Simulation summary

| formula | method | d_min(adatom–Pd) at the saddle point of the lowest-energy hopping path [Å] | elevation above the unadsorbed surface's outermost atom at the activated state of the easiest hop [Å] | Bader partial charge at the lowest-barrier hop's transition state [e] | absolute value of the Hirshfeld-projected spin moment on the adatom, easiest-hop TS [μ_B] |
|---|---|---|---|---|---|
| boron adatom on palladium (111) | DFT (PBEsol) | 1.87 | 0.85 | 0.62 | 0.00 |